First-principles data

According to r2SCAN+rVV10, an YPt3 (111)/hexagonal boron nitride (0001) junction has a shortest distance across of 2.99 Å and an interface dipole of 0.98 eV.

At the HSE06 + spin-orbit coupling level, an In0.375Al0.125Ga0.5As0.9375P0.0625/indium phosphide heterostructure, coherently strained to (001)-oriented InP shows an electron barrier from the first layer into the second of 0.080 eV, a hole barrier from the first layer into the second of 0.426 eV, a theoretical first layer's gap of 0.878 eV and a theoretical second layer's gap of 1.384 eV.